DFT results

| Crystal | Symmetry | Case | Theory | Remark | Result |
|---|---|---|---|---|---|
| rhombohedral RuAlO3 | #148 | - | v2-sregTM | - | average DOS within approximately ±0.2 eV of the Fermi level 0.316 states/eV per atom; spin polarisation in the vicinity of the Fermi level -99.29 %; maximum local spin moment 0.865 Bohr magnetons |
| cubic RuCoPtAl | #216 | - | PET-OMat-S (machine-learned potential) | - | formation energy from the elements -0.15 eV per atom |
| rhombohedral CsCuF6 | #148 | +1.5% biaxial strain in the (10-10) plane | PBEsol | doubtful | directionally averaged hole effective mass (harmonic mean) 8.681 m0 |
| orthorhombic Ti2TaAl3 | #65 | - | PBEsol | - | average DOS within approximately ±0.2 eV of the Fermi level 0.660 states/eV per atom |
| orthorhombic Ti2BAs | #63 | on the lattice of Zr2BAs | SCAN+rVV10 | - | average DOS within approximately ±0.2 eV of the Fermi level 0.503 states/eV per atom |
| Rh3Mg2In | P4/mmm | - | PBEsol | - | average DOS within approximately ±0.2 eV of the Fermi level 0.417 states/eV per atom; shear modulus (VRH average) 72.86 GPa; polycrystalline Young's modulus (Hill) 186.5 GPa; elastic stiffness constant C11 211.9 GPa; elastic stiffness constant C12 105.9 GPa; elastic stiffness constant C13 104.6 GPa |
| monoclinic Na2LaYSe4 | #10 | - | HSE06 | - | formation energy from the elements -1.95 eV per atom |
| tetragonal LaNb2Si2C | #123 | - | vdW-DF-cx | - | average DOS within approximately ±0.2 eV of the Fermi level 0.531 states/eV per atom |
| cubic MgMnCuPt | #216 | - | PBEsol | not the ground state | average DOS within approximately ±0.2 eV of the Fermi level 0.489 states/eV per atom; avg. Fermi velocity v_F 6.338 10⁵ m/s; spin polarisation in the vicinity of the Fermi level -26.95 %; maximum local spin moment 3.697 Bohr magnetons |
| VSe | Cmcm | - | mBEEF | - | maximum local spin moment 2.541 Bohr magnetons |
| TiGeO4 | Cmmm | on the lattice of SnGeO4 | SevenNet-0 (machine-learned potential) | - | bulk modulus B 138 GPa |
| monoclinic Ba3TaSe6 | #12 | - | r2SCAN | - | average DOS within approximately ±0.2 eV of the Fermi level 0.679 states/eV per atom |